According to r2SCAN, FrMgI3 (P63/mmc) has a formation energy of -1.6 eV/atom.